Simulation summary

| Formula | Symmetry | Theory | Result |
|---|---|---|---|
| monoclinic WMgNa4O6 (10-1) | C2/m | r2SCAN+rVV10 | E_surf 0.9 J m-2 |
| tetragonal ClF10B | P4/n | r²SCAN | net magnetization 0.0 μB/atom |